First-principles data

formula & system & functional & remark & core-level Br 3d5/2 binding energy (from the Fermi level, calibrated to one measured line) [eV] \\
\hline
bare Ir(111) surface & Br atom (bonded to 3 Ir of the surface) of reacted HBr (split into Br (on Ir) and H (on Ir)), coverage 0.98 per nm² & PBEsol ΔSCF on r2SCAN+rVV10 geometries & other products may be lower & 69.37 \\